Calculated properties

## amorphous In-Zn oxide (In:Zn = 1:5), Zn atom (bonded to 4 O; 3.75 Å from the defect) at interstitial H (charge -1; as H on metal; nearest metals In at 1.8 Å, Zn at 1.8 Å, Zn at 2.8 Å, Zn at 2.9 Å and Zn at 3.0 Å)
HSE06 on r2SCAN geometries results
remark: such values missed their lab check; a learned potential made the glass; usually not the lowest form at this charge
⁶⁷Zn NMR quadrupolar coupling parameter C_Q: -21.4 MHz